Ta3CN2(010) surface [Amm2, #38] (18.5 Å film) was studied in PBE, where its N(E) within ~0.2 eV of E_F equals 0.350 states/eV per atom.